First-principles data

[r²SCAN] (321) RhRu3Si4 surface (space group Im-3m): surface energy = 1.32 J/m²
[r²SCAN] AgAlCd2Te4 (space group I-4): net magnetic moment = 0.00 μB per atom
[HSE] Mn3NbO8 (space group Immm): theoretical band gap = 1.20 eV
[r²SCAN+U] Cu2O2Pb (space group C2/c): density = 8.06 g/cm³, energy above competing phases = 1 meV/atom
[r²SCAN] (100) AsLi6Pd5 surface (space group C2/m): surface energy = 0.93 J/m²
[r²SCAN] Be6GeO8 (space group P-42m): net magnetic moment = 0.00 μB per atom
[Boltzmann equation in the hybrid HSE06] Ba2AlTaO6 (space group Fm-3m), temperature: 300: mean lattice thermal conductivity in HSE06 at 300 K = 8.2 W/(m K), lattice thermal conductivity in its worst direction at 300 K by the Boltzmann equation in HSE06 = 8.16 W/(m K), ratio of the best direction's lattice thermal conductivity to the worst's at 300 K by the Boltzmann equation in HSE06 = 1.00, mean width of the phonons, as a share of their frequency, at 300 K by the Boltzmann equation in HSE06 = 1.81 %, share of the lattice thermal conductivity that is tunnelling between modes at 300 K by the Boltzmann equation in HSE06 = 4.81 %
[r²SCAN] HfPtSi (space group F-43m): shear modulus = 73 GPa, Young's modulus = 192 GPa
[r²SCAN] Al2O6Te (space group P42/mnm), temperature: 300, grain: 20: lattice thermal conductivity along c at 300 K by the Boltzmann equation in r2SCAN = 35.70 W/(m K)
[r²SCAN+rVV10] AlHf3S6 (space group I41/amd): density = 6.16 g/cm³, energy above competing phases = 68 meV/atom, cohesive energy = 5.82 eV/atom, states at Fermi level = 0.39 per eV per atom
[r²SCAN] (11-20) O13Sn3Ta4 surface (space group R3): surface energy = 0.97 J/m²
[r²SCANh, of the electrons alone, at long wavelengths] O6Sc2W (space group P2/c): refractive index = 2.203, birefringence = 0.103
[r²SCAN] CaCu2Li2S8Si2Sr (space group P1): density = 2.95 g/cm³, energy above competing phases = 45 meV/atom, cohesive energy = 4.24 eV/atom
[r²SCAN] BNO12Ti6 (space group P-6): volume = 10.6 Å³ per atom
[r²SCAN] (110) spinel magnesium thioaluminate surface (remark: may be polar): surface energy = 0.79 J/m²
[r²SCAN] IrOsSi2Ta2 (space group Pmc21): shear modulus = 127 GPa, Young's modulus = 330 GPa